Computed values

crystal & symmetry & theory & result \\
\hline
MnAl$_{2}$O$_{4}$ (manganese aluminate) & #74 & DFT-HSE06 & computed direct band gap 3.14 eV \\
HfZr$_{2}$S$_{6}$ & #12 & DFT-HSE06 & computed direct band gap 1.76 eV; computed electronic band gap E$_{g}$ with SOC included 1.70 eV; computed minimum vertical band gap in the presence of SOC 1.76 eV \\
2H-BaMnO3 & P63/mmc & r2SCAN+U & computed direct band gap 2.75 eV \\
K$_{2}$CaZr(C$_{2}$O$_{4}$)$_{4}$·8H$_{2}$O & #82 & DFT-HSE06 & computed direct band gap 4.93 eV; computed electronic band gap E$_{g}$ with SOC included 4.91 eV \\
C$_{8}$H$_{10}$CuNS & #146 & DFT-HSE06 & computed direct band gap 3.63 eV; computed electronic band gap E$_{g}$ with SOC included 3.42 eV \\
CaBi$_{2}$B$_{4}$O$_{10}$ & #2 & DFT-HSE06 & computed direct band gap 4.91 eV; computed electronic band gap E$_{g}$ with SOC included 4.22 eV; computed minimum vertical band gap in the presence of SOC 4.30 eV \\
Cs$_{2}$ThU$_{3}$O$_{12}$ & #166 & DFT-r2SCAN & computed direct band gap 2.26 eV; computed electronic band gap E$_{g}$ with SOC included 1.88 eV \\
Pb3P6O6N8 & P-3 & DFT-r2SCAN & computed direct band gap 3.26 eV; computed electronic band gap E$_{g}$ with SOC included 2.81 eV \\
C$_{2}$H$_{12}$F$_{6}$N$_{2}$O$_{6}$P$_{2}$U$_{2}$ & #2 & DFT-HSE06 & computed direct band gap 3.38 eV \\
SrFe(PO$_{4}$)$_{2}$ & #2 & DFT-HSE06 & computed direct band gap 1.34 eV \\
Na$_{5}$VO$_{4}$F$_{2}$ & #38 & DFT-HSE06 & computed direct band gap 5.61 eV; computed electronic band gap E$_{g}$ with SOC included 5.61 eV \\
CsBi$_{3}$Se$_{5}$ & #62 & r2SCAN+rVV10 & computed direct band gap 1.38 eV; computed electronic band gap E$_{g}$ with SOC included 0.70 eV \\